Simulation summary

formula; space group; system; method; remark; result
rhombohedral Sn2CGe; R3m, No. 160; -; DFT (PBEsol); -; "D(E) averaged from about 0.2 eV below to about 0.2 eV above EF 0.200 states/eV per atom; Fermi-surface average of vF 4.360 10⁵ m/s"
monoclinic Ti2Sn2MoSe10; C2, No. 5; sheet, 1 ML; DFT-LDA; -; D(E) averaged from about 0.2 eV below to about 0.2 eV above EF 0.504 states/eV per atom
rhombohedral PtAuIn4 (11-20) surface; R-3m, No. 166; 9.3 Å slab; DFT (r2SCAN); doubtful; D(E) averaged from about 0.2 eV below to about 0.2 eV above EF 0.485 states/eV per atom
tetragonal AgO (1 0 1) surface; P42/mmc, No. 131; 8.3 Å slab; r2SCAN+D3(BJ); -; D(E) averaged from about 0.2 eV below to about 0.2 eV above EF 0.560 states/eV per atom
orthorhombic PtSi; Pnma; (001) surface, 15.0 Å film; DFT (PBEsol); -; D(E) averaged from about 0.2 eV below to about 0.2 eV above EF 0.363 states/eV per atom
gamma′-TaCo3 (1 1 1) surface; -; 8.3 Å slab; DFT (PBEsol); -; D(E) averaged from about 0.2 eV below to about 0.2 eV above EF 1.585 states/eV per atom
monoclinic PdNi5 (0 0 1) surface; P2/m, No. 10; 18.3 Å slab; DFT (r2SCAN); -; "D(E) averaged from about 0.2 eV below to about 0.2 eV above EF 1.195 states/eV per atom; spin polarisation near the Fermi level -76.27 %; maximum site-projected spin moment 0.857 Bohr magnetons"
LiZn; -; (111) film, with a thickness of about 14 Å; DFT (PBEsol); -; D(E) averaged from about 0.2 eV below to about 0.2 eV above EF 0.402 states/eV per atom
delta1-MoN (11-20) surface; -; 5.7 Å slab; PW91; -; D(E) averaged from about 0.2 eV below to about 0.2 eV above EF 0.472 states/eV per atom
TaW; -; (010) film, roughly 12 Å in thickness, a {110} face of the cubic parent, outermost tantalum substituted with molybdenum; DFT-LDA; -; D(E) averaged from about 0.2 eV below to about 0.2 eV above EF 0.693 states/eV per atom
beta-WB (0 0 1) surface; Cmcm, No. 63; 10.9 Å slab; WC; -; D(E) averaged from about 0.2 eV below to about 0.2 eV above EF 0.579 states/eV per atom
orthorhombic MnP (1 0 0) surface; Pnma, No. 62; 10.4 Å slab; DFT (r2SCAN); doubtful; D(E) averaged from about 0.2 eV below to about 0.2 eV above EF 0.875 states/eV per atom
tetragonal VNbO4; I-4m2, No. 119; -; DFT (PBE); -; "D(E) averaged from about 0.2 eV below to about 0.2 eV above EF 0.548 states/eV per atom; spin polarisation near the Fermi level 89.75 %; maximum site-projected spin moment 1.674 Bohr magnetons"
tetragonal HfNi2Si2 (1 0 0) surface; I4/mmm, No. 139; 3.8 Å slab; DFT (PBE); -; D(E) averaged from about 0.2 eV below to about 0.2 eV above EF 0.597 states/eV per atom
HfTi2N3; C2/c; (010) surface, 9.2 Å film; DFT (PBE); -; D(E) averaged from about 0.2 eV below to about 0.2 eV above EF 0.405 states/eV per atom
orthorhombic CdAl2 (1 0 0) surface; Immm, No. 71; 7.2 Å slab; RPBE; doubtful; D(E) averaged from about 0.2 eV below to about 0.2 eV above EF 0.434 states/eV per atom
C40 NbSi2 (0001) surface; P6222, No. 180; 10.9 Å slab; DFT (PBE); -; D(E) averaged from about 0.2 eV below to about 0.2 eV above EF 0.751 states/eV per atom
hcp Ni (0001) surface; -; 18.4 Å slab; DFT (PBE); -; "D(E) averaged from about 0.2 eV below to about 0.2 eV above EF 2.081 states/eV per atom; spin polarisation near the Fermi level -83.43 %; maximum site-projected spin moment 0.652 Bohr magnetons"
rhombohedral W4Re (0001) surface; R-3m, No. 166; 9.1 Å slab; DFT (PBEsol); -; D(E) averaged from about 0.2 eV below to about 0.2 eV above EF 0.608 states/eV per atom
trigonal InGa2As2Bi; P3m1, No. 156; -; DFT (PBE); -; D(E) averaged from about 0.2 eV below to about 0.2 eV above EF 0.191 states/eV per atom
orthorhombic CoNiCu (0 1 0) surface; Imm2, No. 44; 7.0 Å slab; DFT (PBE); -; "D(E) averaged from about 0.2 eV below to about 0.2 eV above EF 1.181 states/eV per atom; spin polarisation near the Fermi level -73.46 %; maximum site-projected spin moment 1.814 Bohr magnetons"
trigonal LiAuSn2; P-3m1, No. 164; -; DFT-LDA; -; "D(E) averaged from about 0.2 eV below to about 0.2 eV above EF 0.349 states/eV per atom; Fermi-surface average of vF 10.06 10⁵ m/s; modulus of rigidity (Hill average) 18.13 GPa; E_VRH 47.84 GPa; second-order elastic constant C11 72.57 GPa; second-order elastic constant C12 52.04 GPa"
rhombohedral PtCoSi4 (11-20) surface; R-3m, No. 166; 7.7 Å slab; DFT (PBE); -; D(E) averaged from about 0.2 eV below to about 0.2 eV above EF 0.434 states/eV per atom
orthorhombic IrNi2Au (1 1 0) surface; Pmmm, No. 47; 8.7 Å slab; DFT-LDA; -; "D(E) averaged from about 0.2 eV below to about 0.2 eV above EF 1.718 states/eV per atom; spin polarisation near the Fermi level -13.17 %; maximum site-projected spin moment 0.333 Bohr magnetons"
NiP2; -; (001) film, approx. thickness 14 Å, Se instead of the outermost P; DFT (r2SCAN); -; D(E) averaged from about 0.2 eV below to about 0.2 eV above EF 0.335 states/eV per atom
monoclinic Sn2SSe2Te; Pm, No. 6; -; DFT (PBEsol); -; D(E) averaged from about 0.2 eV below to about 0.2 eV above EF 0.113 states/eV per atom
rhombohedral ScTaC2; R-3m, No. 166; -; DFT (PBE); -; D(E) averaged from about 0.2 eV below to about 0.2 eV above EF 0.141 states/eV per atom
orthorhombic AgInBi (0 1 0) surface; Imm2, No. 44; 6.3 Å slab; DFT (PBEsol); -; D(E) averaged from about 0.2 eV below to about 0.2 eV above EF 0.521 states/eV per atom
1T-PtSe2; -; -; DFT (PBE); -; D(E) averaged from about 0.2 eV below to about 0.2 eV above EF 0.230 states/eV per atom
L10 NiCu; P4/mmm; (110) surface, 7.1 Å film; BLYP; doubtful; D(E) averaged from about 0.2 eV below to about 0.2 eV above EF 1.424 states/eV per atom
monoclinic Zr2Sn2SSe7; Cm, No. 8; sheet, 2-layer; r2SCAN+rVV10; -; D(E) averaged from about 0.2 eV below to about 0.2 eV above EF 0.128 states/eV per atom
WGeSi; I4mm; (100) surface, 8.2 Å film; DFT (PBE); -; D(E) averaged from about 0.2 eV below to about 0.2 eV above EF 0.556 states/eV per atom